First-principles data

Compound; Space group; Case; Method; Remark; Lowest optical phonon at the zone centre (negative if imaginary) [cm⁻¹]
TiWSi4; P4/nmm; -; MACE-MPA-0 (machine-learned potential); -; 87.30
SrBaBi; I4/mmm; -; PET-OMat-S (machine-learned potential); -; 37.85
Ba₂SrWS₆; C2/m; -; SG4; -; -60.67
MgZn₃Po₄; P4̄3m; -; DFT (PBEsol); -; 33.28
InAl4P4Sb; R3m; -; PET-OMAD-S (machine-learned potential); -; 18.45
YAlO₂S; P4mm; -; SevenNet-l3i5 (machine-learned potential); -; 201.7
MnNbGaC; P6̄m2; -; DFT (PBEsol); -; 85.56
VNbO₅; P4/nmm; -; SevenNet-0+D3(BJ) (machine-learned potential); doubtful: it relaxed to a cell whose proportions differ from the given one's by over 8%; -48.31
PbGe₂SeTe₂; I4/mmm; -; DFT (PBEsol); -; -70.38
GeHBr3; P63; -; rVV10; -; 32.85
Sr₂MgGeN; P2₁/m; -; r2SCAN meta-GGA; -; 29.75
C₄₈H₂₀Cl₄; P1̄; pressurized to 4 GPa; rVV10; doubtful: the cell isn't fully relaxed; 49.27
TaMnAl₂; P4/mmm; -; r2SCAN meta-GGA; doubtful: it relaxed to a cell whose proportions differ from the given one's by over 8%; 125.6
BeGePSb; Cc; -; PET-MAD-S 1.6 (machine-learned potential); -; 94.10
LaIr2GeSi; I4mm; -; DFT (PBEsol); -; 109.7
Mn₂VS₄; C2/m; -; SevenNet-0 (machine-learned potential); -; -72.96
RbZrBr₃; P6₃/mmc; -; DFT-LDA; -; -33.85
Sr2MgBr6; C2/m; -; PET-MAD-S 1.6+D3(BJ) (machine-learned potential); -; 41.23
HfNb₂WC₄; R3m; -; DFT (PBEsol); -; 86.57
Pb₃CdSSe₃; P4mm; -; PET-OMat-S (machine-learned potential); -; -40.65
Ni₃Al₃Si; R3̄m; -; DFT (PBEsol); -; 78.64
Y2FePt3Si4; P-4m2; -; SevenNet-l3i5 (machine-learned potential); -; 58.40
ScMnFe2C; P4/mmm; -; PET-OMat-S (machine-learned potential); -; 141.3
VFe2Pd6; Fmmm; -; PET-OMat-S (machine-learned potential); -; 103.9
V₂MoSi; Ama2; -; SevenNet-0 (machine-learned potential); -; 116.5
CdZnTe₂; R3m; -; DFT (PBEsol); -; 33.76
InB₃N₄; Amm2; -; GFN1-xTB (tight binding); doubtful: it relaxed to a cell whose proportions differ from the given one's by over 8%; 50.02
C₂As₄O₄Se₃; C2/c; -; r2SCAN+D4; -; -34.09
SbSnPS₆; R3; -; MACE-MPA-0 (machine-learned potential); -; 58.42
SrSiV₂O₈; P3̄m1; -; PET-MAD-S 1.6+D3(BJ) (machine-learned potential); -; -76.52
Sc4PtNi2In; R-3m; -; DFT (PBEsol); -; 22.67
RbLiRhF₆; P312; -; SevenNet-0 (machine-learned potential); -; 54.61